Simulation summary

r²SCAN run on AgAlS2 (P3m1) finished: median optical excitation energy = 6.219 eV
DD-RSH-CAM run on orthorhombic Sn2ZnO3 (No. 31) finished: median optical excitation energy = 5.449 eV
r²SCAN run on tetragonal K2TeCl4I2 (No. 139) finished: median optical excitation energy = 4.930 eV
r²SCAN run on monoclinic NaSbSe2 (No. 12) finished: median optical excitation energy = 3.412 eV
DSH run on TeSO4 (Ima2) finished: median optical excitation energy = 9.323 eV
HSE run on monoclinic Pb8Se3Te4S (No. 6) finished: median optical excitation energy = 2.799 eV
mBJ run on tetragonal perovskite SnTiO3 (No. 99) finished: median optical excitation energy = 6.619 eV
GGA-PBEsol run on cubic diamond (C) finished: median optical excitation energy = 11.17 eV